Computed values

With GW (G0W0@HSE06), we obtain for Ag3K3SbAs (R3m) (at 4.5 GPa) a calculated band gap of 1.6 eV. With DFT-HSE06, we obtain for PdPtGe2 (Pmn21) a calculated band gap of 0.0 eV.